First-principles data

monoclinic C2N4S2 (C2/m) | r2SCAN | volume per atom: 16.3 Å3/atom